| Crystal | Space group | System | Method | Remark | A_iso(³¹P) [MHz] | Axial hyperfine parameter b of phosphorus-31 (with A∥ = a + 2b) [MHz] |
|---|---|---|---|---|---|---|
| ZrSiO4 | I41/amd | Al on Si's site next to P on Si's site, charge +1, spin 1/2, about Cs symmetry, nucleus: P with 4 O at 1.54 Å, part of the defect, 5.24 Å from the atom with the most spin | DD-PBE0 on HSE06 geometries | the isotropic part lacks core polarization | -0.05 | 0.21 |